Calculated properties

According to r²SCAN+rVV10 with PBEsol's Born charges and ε∞, a rutile TiO₂ supercell (8 formula units) with 1 Zr substituting for Ti (stress-free, space group C2/m, the ideal rutile cell's axes a ≤ b, single domain at 0 K and fixed strain) (remark: this method missed its lab check; undoped rutile TiO2 comes out much too soft) has a large-signal εr (E ∥ c, ±1 MV/cm) of 213, an induced polarisation along the c axis at 1 MV/cm of 18.75 μC/cm2 and a c-axis energy storage density (ESD) at 1 MV/cm of 8.71 J/cm³.

At the r²SCAN+rVV10 with PBEsol's Born charges and ε∞ level, the rutile polymorph of SnO₂ (stress-free, space group P42/mnm, the ideal rutile cell's axes a ≤ b, single domain at 0 K and fixed strain) (remark: this method missed its lab check) shows a relative permittivity εr in the b direction from the D–E chord between ±1 MV/cm of 12.3, a ΔPb from 0 to 1 MV/cm (E ∥ b) of 1.00 μC/cm2 and a b-axis energy storage density (ESD) at 1 MV/cm of 0.50 J/cm³.

At the r²SCAN+rVV10 with PBEsol's Born charges and ε∞ level, perovskite-structured PbTiO₃ ((001) film at -3% biaxial strain, space group P4mm, pseudocubic axes a ≤ b, single domain at 0 K and fixed strain) (remark: this method missed its lab check; functionals give different forms of the perovskite cell; the cell is polar, so this may be a frozen ferroelectric's response) shows an out-of-plane dielectric constant between fields of ±1 MV/cm of 22.5, a change in out-of-plane polarization from 0 to 1 MV/cm, for the stiffer sign of the field of 1.88 μC/cm2 and an out-of-plane energy storage density at 1 MV/cm (stiffer polarity) of 0.96 J/cm³.

According to r²SCAN+rVV10 with PBEsol's Born charges and ε∞, Zn/La co-doped SrTiO₃ perovskite (1 Zn replacing Ti and 2 La replacing Sr per 4 f.u.) (lowest arrangement found, stress-free, space group P1, pseudocubic axes a ≤ b ≤ c, single domain at 0 K and fixed strain) (remark: this method missed its lab check; the cell is polar, so this may be a frozen ferroelectric's response; omits the quantum motion that keeps real SrTiO3 non-polar) has an εr along a between E = −1 and +1 MV/cm of 109, a P(1 MV/cm) − P(0) along a in the stiffer sense of 9.23 μC/cm2, a capacitive energy density at an a-axis electric field of 1 MV/cm with the stiffer polarity of 3.95 J/cm³, an a-axis polarisation induced by a field of 1 MV/cm in the more polarisable sense of 9.88 μC/cm2 and an energy-storage density W at E = 1 MV/cm (E ∥ a, softer sense) of 4.27 J/cm³.